Computed values

[r2SCAN] Ti2PdNi3Al2 (space group P3m1), -2% uniaxial strain along [1-100]: electronic DOS in a window of about ±0.2 eV centered on the Fermi energy = 0.653 states/eV per atom, strain energy = 3.757 meV/atom, uniaxial tensile stress (negative in compression) = -4.137 GPa
[rev-vdW-DF2] CaAu₅Ga₂ (space group Immm): electronic DOS in a window of about ±0.2 eV centered on the Fermi energy = 0.396 states/eV per atom
[optB88-vdW] Ti₂CoSi₂ (space group P4/mbm): electronic DOS in a window of about ±0.2 eV centered on the Fermi energy = 0.531 states/eV per atom
[r2SCAN] BaSrCo₂O₆ (space group P4/mmm), initial structure: P4/m: electronic DOS in a window of about ±0.2 eV centered on the Fermi energy = 0.606 states/eV per atom, near-EF spin polarization = -63.66 %, highest spin moment of any atom = 2.312 μ_B, energy difference ΔE with respect to the P4/mmm phase = 0.00 meV/atom
[PBEsol] Rh₂CoAs (space group I4/mmm), fixed Rh₂CoSb cell: electronic DOS in a window of about ±0.2 eV centered on the Fermi energy = 0.778 states/eV per atom, mean magnitude of the group velocity on the Fermi surface = 2.934 10⁵ m/s, near-EF spin polarization = -19.14 %, highest spin moment of any atom = 1.755 μ_B, E_MCA/V (easy axis positive) = 1.208 MJ/m³, mL (most magnetic element) = 0.134 μ_B
[LDA] Hf₄ZnGaN₂ (space group P6̄m2), +3% uniaxial strain parallel to [112̄0]: electronic DOS in a window of about ±0.2 eV centered on the Fermi energy = 0.307 states/eV per atom
[SCAN] RuIr (space group P3̄m1), biaxially strained by -2% in the (0001) plane (remark: doubtful: the average over energy may be far from the value at the Fermi level itself, and can even change the other way): electronic DOS in a window of about ±0.2 eV centered on the Fermi energy = 0.791 states/eV per atom
[LDA] NiGa₂ (space group P4/mmm): electronic DOS in a window of about ±0.2 eV centered on the Fermi energy = 0.462 states/eV per atom, mean magnitude of the group velocity on the Fermi surface = 6.966 10⁵ m/s